First-principles data

r2SCAN+D3(BJ)-ATM predicts that monoclinic ordered Cd0.6Zn0.4Te0.8Se0.2 (space group Cm) has a volume of 30.6 Å³/atom.

GFN1-xTB (tight binding) gives monoclinic Si4CSn3 (space group Cm) (remark: doubtful: it relaxed to a cell whose proportions differ from the given one's by over 8%) a volume of 17.7 Å³/atom.

r2SCAN gives rhombohedral CaTaN2(10-10) surface (space group R-3m) (5.4 Å thick) an average nearest-neighbour interatomic distance of 2.024 angstrom, a height difference between the highest and lowest nuclei in the film of 6.302 angstrom and a shortest interatomic contact of 1.811 angstrom.

PBEsol gives a Cr dopant on a Ti site in cubic TiCu2Al (space group Fm-3m) (1 out of 8) a substitution energy of 1.70 eV.